We ran DFT (PBE) on W4S5Se3 [No. 8] (Cm configuration, 45% heteroatomic pairs) (remark: doubtful: it includes the strain energy of another functional's geometry) and found that its energy of formation is -0.7 eV per atom.
We ran DFT (r2SCAN) on Sc2AlGa3N6 [No. 10] and found that its density is 5.685 g/cm³, its mean distance to the nearest neighbour is 2.123 Å, its lattice constant a is 5.247 Å, its lattice constant b is 3.056 Å, its lattice constant c is 7.470 Å and its β of the conventional cell is 90.22 °.